DFT results

compound; case; method; remark; result
vacant O site in a stack of non-crystalline ZrO2 between TiN(001) contacts with 5.2×10¹⁴ more O atoms per cm²; at interface 2, 2.0 Å away from the last atomic plane of the electrode, bonded to 1×Ti and 2×Zr, 8.6×10¹³ cm⁻²; LAK; "one site in one model; the defect moves or rebonds away from this site; includes another atom's leaving its site; includes a wider rearrangement of the stack; not checked against measurements"; "E_f at the electrode's E_F (O2 molecule reference) 1.75 eV; energy change for transferring the O from this site into the electrode in place of an inner N, which shifts towards or into the interface (negative when favourable) 1.79 eV; energy cost of moving oxygen from this site into an existing nitrogen vacancy in the electrode (negative when favourable) -2.86 eV; O transfer energy from this site to the nearer interface (negative = favourable) 0.01 eV"
La on Hf's site in a stack of monoclinic HfO2(010) between Mo(110) electrodes with 5.6 more O per nm²; 8.0 Å from the electrode's outer plane at interface 1, in the monoclinic HfO2, at a site bonded to 7 O, 9.4×10¹³ per cm²; HSE06; "one site in one model; a hybrid's energy for a metal is a doubtful reference; not checked against measurements"; formation energy for an electron chemical potential equal to the electrode Fermi level, using double-hcp La and hcp Hf as elemental references 1.11 eV
Cl at O's lattice site in an m-HfO2(001) stack between Ti3AlC(001) electrodes; at interface 1, 2.2 Å away from the last atomic plane of the electrode, bonded to 2×Hf and 1×Ti, 7.5×10¹³ cm⁻²; r2SCAN; "one site in one model; the defect moves or rebonds away from this site; not checked against measurements"; E_f at the electrode's E_F (Cl2 and O2 molecule references) 4.22 eV
Ti in place of Al in the a-Al2O3 stack between Mo(110) electrodes, with an added 6.2 O/nm²; interface 1, 2.3 Å from the electrode's outer plane, site bound to 5 O, 8.9×10¹³ /cm²; LAK; "one site in one model; includes another atom's leaving its site; includes a wider rearrangement of the stack; not checked against measurements"; formation energy at the electrode's Fermi level (against hcp Ti and fcc Al) -0.27 eV
interstitial O in a stack of amorphous HfO2 between W(110) electrodes with 6.2 more O per nm²; 1.3 Å from the electrode's outer plane at interface 1, 8.8×10¹³ per cm²; HSE06; "one site in one model; includes a wider rearrangement of the stack; not checked against measurements"; E_f at the electrode's E_F (O2 molecule reference) -3.74 eV
oxygen vacancy defect in a monoclinic-phase HfO2(010) capacitor with top and bottom TiN(001) electrodes and 3.7 more oxygen atoms per nm²; at interface 2, 2.0 Å away from the last atomic plane of the electrode, bonded to 2×Hf and 1×Ti, 9.4×10¹³ cm⁻²; LAK; "one site in one model; the defect moves or rebonds away from this site; includes another atom's leaving its site; includes a wider rearrangement of the stack; not checked against measurements"; "E_f at the electrode's E_F (O2 molecule reference) 4.15 eV; energy change for transferring the O from this site into the electrode in place of an inner N, which shifts towards or into the interface (negative when favourable) 5.42 eV; energy cost of moving oxygen from this site into an existing nitrogen vacancy in the electrode (negative when favourable) -0.03 eV; O transfer energy from this site to the nearer interface (negative = favourable) 1.88 eV"
N interstitial in an electrode/dielectric/electrode stack of (001)-oriented monoclinic HfO2 between TaN(001); 2.2 Å from the terminating plane of the electrode at interface 1, density per area 7.5×10¹³ cm⁻²; HSE06; "one site in one model; includes another atom's leaving its site; includes a wider rearrangement of the stack; not checked against measurements"; E_f at the electrode's E_F (N2 molecule reference) -3.66 eV
Al_Ru defect in an MIM stack of amorphous SiO2 between Ru(0001) electrodes with an excess of 1.1 O/nm²; interface 1, electrode-side interfacial plane, coordination 1 O + 9 Ru, 10.5×10^13 cm^-2; r2SCAN; "one site in one model; not checked against measurements"; formation energy at the electrode's Fermi level, against fcc Al and hcp Ru -1.70 eV
interstitial O in a stack of orthorhombic Hf0.5Zr0.5O2 between W(001) electrodes with 6.0 more O per nm²; 1.9 Å from the electrode's outer plane at interface 1, 7.5×10¹³ per cm²; LAK; "one site in one model; the defect moves or rebonds away from this site; far spins add noise; not checked against measurements"; E_f at the electrode's E_F (O2 molecule reference) -4.14 eV
O-site N in TiN(111)/o-phase Hf0.5Zr0.5O2/TiN(111); at interface 1, 1.1 Å away from the last atomic plane of the electrode, bonded to 3×Ti and 1×Zr, 6.3×10¹³ cm⁻²; HSE06; "one site in one model; run without spin; not checked against measurements"; E_f at the electrode's E_F (N2 and O2 molecule references) 2.29 eV
interstitial-type O defect in an electrode/dielectric/electrode stack of TaN(001) and amorphous SiO2 with 4.0 more O per square nanometre; 2.1 Å from the terminating plane of the electrode at interface 2, density per area 8.0×10¹³ cm⁻²; r2SCAN; "one site in one model; not checked against measurements"; E_f at the electrode's E_F (O2 molecule reference) -3.74 eV
N_O in the Mo(110)/a-SiO2/Mo(110) stack with 1.8 excess O per nm²; distance to the outermost electrode plane 4.7 Å, interface 1, in am-SiO2, coordination 2 Si, sheet density 8.9×10¹³ cm⁻²; LAK; "one site in one model; includes a wider rearrangement of the stack; not checked against measurements"; E_f at the electrode's E_F (N2 and O2 molecule references) 3.83 eV